Computed values

trigonal GeSi11 in P3m1 by TPSS => computed smallest direct gap 1.063 eV
Na2PbCdCl6 in R3, +1.5% uniaxial strain along [1-100], other dimensions held by evGW0@PBEsol => computed smallest direct gap 5.831 eV